We ran HSE06 on the (10-10) face of lanthanum manganese gallium germanide La3MnGa3Ge2 [P-62m] (film thickness 6.2 Å) (remark: not the ground state; doubtful: it includes the strain energy of another functional's geometry) and found that its surface energy is 1.01 J/m².
When the (100) face of cobalt palladium phosphide CoPdP [P4/nmm] (film thickness 8.9 Å) is calculated with MACE-MPA-0 (machine-learned potential), the surface energy is 1.53 J/m².
We ran HISS on the (100) face of intermetallic V5Ru2 [C2/m] (film thickness 4.6 Å) (remark: doubtful: it includes the strain energy of another functional's geometry) and found that its surface energy is 3.68 J/m².
When the (110) face of intermetallic Zr2NbRh [P4/mmm] (film thickness 4.7 Å) is calculated with r²SCAN, the surface energy is 1.72 J/m².
When the (100) face of wurtzite-derived Mg2SbN3 (film thickness 5.1 Å) is calculated with r²SCAN, the surface energy is 1.43 J/m².
We ran r²SCAN on the (100) surface of RhAgTe4 [P2/m] (20.5 Å film) and found that its surface energy is 0.29 J/m².
When the (11-20) face of Hf2CSi [P63/mmc] (film thickness 4.9 Å) is calculated with r²SCAN, the surface energy is 2.35 J/m².
We ran PET-OMat-S (machine-learned potential) on the (100) surface of Ba2Y2Bi2S [I4/mmm] (12.9 Å film) and found that its surface energy is 0.44 J/m².
When the (0001) surface of Co [P6/mmm] (10.4 Å film) is calculated with GGA-PBEsol, the surface energy is 2.64 J/m². In the lab, Co (Fm-3m) shows a mean surface energy of 1.95 J/m² (solid at melting point).
We ran LDA on the (10-10) face of scandium gallium germanide Sc3Ga4Ge2 [P-62m] (film thickness 17.8 Å) (remark: doubtful: it includes the strain energy of another functional's geometry) and found that its surface energy is 1.20 J/m².
We ran r2SCAN+D3(BJ)+SOC on the (010) face of potassium sodium palladium sulfide KNaPdS2 [Cmc21] (film thickness 11.0 Å) (remark: doubtful: it includes the strain energy of another functional's geometry) and found that its surface energy is 0.72 J/m².
We ran PET-OMAD-S (machine-learned potential) on the (100) face of MgGa2SiN4 [I-42m] (film thickness 4.5 Å) and found that its surface energy is 3.10 J/m².
When the (11-20) face of Ga4NP2Sb [P3m1] (film thickness 5.7 Å) is calculated with GGA-PBEsol, the surface energy is 0.43 J/m².
We ran r²SCAN on the (001) surface of Rh [Fm-3m] (17.0 Å film) and found that its surface energy is 2.60 J/m².
We ran LDA on the (110) face of titanium rhodium sulfide Ti2RhS4 [C2/m] (film thickness 9.7 Å) (remark: doubtful: it includes the strain energy of another functional's geometry) and found that its surface energy is 1.13 J/m².
When the (101) face of intermetallic Pt4GaSn [P4/mmm] (film thickness 10.2 Å) is calculated with GGA-PBEsol, the surface energy is 1.46 J/m².